Simulation summary

At the r²SCAN level, orthorhombic TlCdZrF7 in Cmcm shows a cell volume per atom of 16.1 Å3/atom.